First-principles data

Si-I, interstitial Ni atom (Ni_i) | HSE06 hybrid DFT | nearest-neighbour distance dNN of Ni (neighbour: Si), charge 0: 2.29 Å
4H-SiC, Ni dopant on a C site (Ni_C), 2a site, CN = 4 (Si), d_avg = 1.89 Å | HSE06 hybrid DFT | nearest-neighbour distance dNN of Ni (neighbour: Si), charge -1: 2.05 Å | Δr(Ni) from the lattice site, q = -1: 0.28 Å | nearest-neighbour distance dNN of Ni (neighbour: Si), charge -2: 2.02 Å | Δr(Ni) from the lattice site, q = -2: 0.32 Å